Computed values

Compound; Space group; Case; Theory; Remark; Result
B1 zinc oxide; -; +4.5% [110]/[001] shear strain; r²SCAN; -; "total energy per atom referenced to zero strain 6.001 meV per atom; τ_shear 4.275 GPa"
PdPtSi2; Pmn21, orthorhombic; (010)-plane biaxial strain: +2%; r²SCAN; doubtful; total energy per atom referenced to zero strain 11.33 meV per atom
Cu3Ni2; C2/m, monoclinic; (100)-plane biaxial strain: +1.5%; EAM (force field); -; "total energy per atom referenced to zero strain 3.972 meV per atom; mean in-plane normal stress in the tension-positive convention 3.589 GPa"
SnSiO4; P2; +3% uniaxial strain along [100], other dimensions held; MACE-MPA-0 (machine-learned potential); -; "total energy per atom referenced to zero strain 3.371 meV per atom; uniaxial stress (+ tensile, − compressive) 2.355 GPa"
Ga6AlP2As5; Cm; -0.5% uniaxial strain along [100]; SevenNet-l3i5 (machine-learned potential); -; "total energy per atom referenced to zero strain 0.119 meV per atom; uniaxial stress (+ tensile, − compressive) -0.328 GPa"
MoWSe2Te2; P-6m2, hexagonal; uniaxial [1-100] strain of +2.25%, laterally clamped; rVV10; -; "total energy per atom referenced to zero strain 5.125 meV per atom; uniaxial stress (+ tensile, − compressive) 2.981 GPa"
AgCuAl; P3m1; +4.5% shear strain between [1-100] and [11-20]; CHGNet 0.3.0 (machine-learned potential); -; "total energy per atom referenced to zero strain 2.428 meV per atom; τ_shear 1.176 GPa"
MoHfN2; P-6m2, hexagonal; +0.75% [11-20]/[0001] shear strain; MACE-MPA-0 (machine-learned potential); -; "total energy per atom referenced to zero strain 0.196 meV per atom; τ_shear 0.768 GPa"
ZrHf3Se4Te4; -; ultrathin sheet, biaxial strain ε∥ = -1.5%; PET-OMat-S (machine-learned potential); -; "total energy per atom referenced to zero strain 3.607 meV per atom; average in-plane stress σ2D (+ tensile, − compressive) -0.881 N/m"
Ti2SnBa3O9; P4/mmm, tetragonal; +1% biaxial strain in (100), no Poisson relaxation; CHGNet 0.3.0 (machine-learned potential); -; "total energy per atom referenced to zero strain 3.013 meV per atom; mean in-plane normal stress in the tension-positive convention 3.370 GPa"
Ga2BAs3; P3m1, trigonal; (0001)-plane biaxial strain: -1%; r²SCAN; -; "total energy per atom referenced to zero strain 2.492 meV per atom; mean in-plane normal stress in the tension-positive convention -1.969 GPa"
MoCr2Si6; C222; +1% biaxial strain in the (001) plane, other dimensions held; PBE; -; "total energy per atom referenced to zero strain 3.416 meV per atom; mean in-plane normal stress in the tension-positive convention 4.398 GPa"
WMoN2; P-3m1; -2% biaxial strain in the (0001) plane; PET-OMat-S (machine-learned potential); -; "total energy per atom referenced to zero strain 18.08 meV per atom; mean in-plane normal stress in the tension-positive convention -14.73 GPa"
LiLaVAs2; Pmmm; +3.6% biaxial strain in the (100) plane; PBEsol; doubtful; total energy per atom referenced to zero strain 16.41 meV per atom
Co4MoNb; F-43m, cubic; (001)-plane biaxial strain: -1.2%; SevenNet-0 (machine-learned potential); -; "total energy per atom referenced to zero strain 2.569 meV per atom; mean in-plane normal stress in the tension-positive convention -2.783 GPa"
Zn2Mg3O5; C2/m, monoclinic; +3% uniaxial strain parallel to [001]; PBEsol; -; "total energy per atom referenced to zero strain 7.376 meV per atom; uniaxial stress (+ tensile, − compressive) 8.607 GPa"